DFT results

HSE06 gives interstitial H in hexagonal La2O3 [P-3m1] (charge 0, spin 1/2, about D3d symmetry, nucleus: La with 7 O at 2.37 to 2.74 Å and 1 H at 2.74 Å, 2.74 Å from the atom with the most spin, mean of 6 alike) (remark: this charge is never the stable one; the isotropic part lacks core polarization) a smallest-magnitude principal value of the HFC tensor A(¹³⁹La) of -18.1 MHz, a middle eigenvalue of the ¹³⁹La hyperfine interaction tensor (ordered by absolute value) of -19.6 MHz and a largest-magnitude principal value of the ¹³⁹La hyperfine tensor of -19.6 MHz.
HSE06 gives a La–vacancy defect pair (La_Hf–V_O) in monoclinic HfO2 [P21/c] (charge 0, spin 1/2, on the O site with 3 Hf at a mean 2.08 Å, about C1 symmetry, nucleus: La with 7 O at 2.23 to 3.13 Å, part of the defect, 3.74 Å from the atom with the most spin) (remark: hardly checked against measurements for such a metal; the isotropic part lacks core polarization) a smallest-magnitude principal value of the HFC tensor A(¹³⁹La) of 345 MHz, a middle eigenvalue of the ¹³⁹La hyperfine interaction tensor (ordered by absolute value) of 353 MHz and a largest-magnitude principal value of the ¹³⁹La hyperfine tensor of 480 MHz.
HSE06 predicts that a La substitutional on Zr (La_Zr) in ordered Hf0.5Zr0.5O2 [Pc] (polar orthorhombic phase, Hf and Zr in alternate (001) planes, charge 0, spin 1/2, about C1 symmetry, nucleus: La with 8 O at 2.30 to 2.94 Å, part of the defect, 2.32 Å from the atom with the most spin) (remark: a lower, rearranged state exists; the isotropic part lacks core polarization) has a smallest-magnitude principal value of the HFC tensor A(¹³⁹La) of 71.6 MHz, a middle eigenvalue of the ¹³⁹La hyperfine interaction tensor (ordered by absolute value) of 72.2 MHz and a largest-magnitude principal value of the ¹³⁹La hyperfine tensor of 218 MHz.